PBEsol run on Mn3Fe2Ge3 [Fmmm] finished: net magnetic moment = 0.4 μB/atom
r2SCAN run on iron silicide Fe13Si2 [C2/m, no. 12] finished: net magnetic moment = 2.2 μB/atom